| Crystal | Symmetry | Case | Method | Remark | Result |
|---|---|---|---|---|---|
| protonolysis reaction HfI4(g) + CH3OH(g) → Hf(CH3O)I3(g) + HI(g) | - | - | ωB97M-V//ωB97X-D3(BJ) | this method missed its lab check on activation energies | enthalpy of activation at 298 K (singlet pathway, from separated reactants) 0.0 kJ/mol |
| a-Al2O3 surface, F surface density 7.2 nm⁻² | - | reaction AlBr2* + F* + HBr(g) → AlBr3* + HF(g) at a top Al atom (originally bonded to 2 O and 2 F), 1.11 nm² supercell | RPBE//r²SCAN+rVV10 | not checked against measurements; a state may be metastable; one patch of a glass that a learned potential made; the surface is metastable, as it has a lower form | ΔE_uptake of the ligand 1.33 eV |
| bixbyite In2O3 | Ia-3 | interstitial B, charge +3 | PBEsol | - | distance between B and its 2 nearest O neighbours 1.48 Å; B–O bond-stretching force constant (2 nearest O neighbours) 11.1 eV/Å²; B–O distance (3rd to 4th nearest O atoms) 1.51 Å; B–O stretching force constant for the 3rd to 4th nearest O atoms 7.5 eV/Å²; d_NN(B–In) 2.65 Å; radial force constant of the shortest B–In pair 5.1 eV/Å² |
| chlorinated monoclinic HfO2(-111), with 2.3 terminal Cl and 6.9 bridging Cl per nm² | - | recoil ejection of Cl from the surface, Cl recoil perpendicular to and away from the surface, outermost site, 1 Cl–Hf surface bond, cell area 1.31 nm², 0 K | r²SCAN molecular dynamics | not checked against measurements; the fragment may still share charge with the slab where its flight was stopped | estimated outward kinetic energy of the ejected Cl atom after a recoil of 5.187 eV 0.01 eV |